r²SCAN run on MnAu4Sn [P4/mmm] finished: plasma energy = 5.35 eV, rms band velocity at the Fermi level = 8.38 ×10⁵ m/s, resistivity–mean free path product (ρλ) = 15.8 ×10⁻¹⁶ Ω m², ħω_p,min = 3.04 eV, maximum plasma energy ħω_p = 6.19 eV, product of resistivity and electron mean free path along the most favourable axis = 12.2 ×10⁻¹⁶ Ω m²